Computed values

We ran HSE on orthorhombic Sr4Ba3O7 (space group Immm) (uniaxial strain ε = -2.4% along [001]) and found that its theoretical direct band gap is 3.863 eV.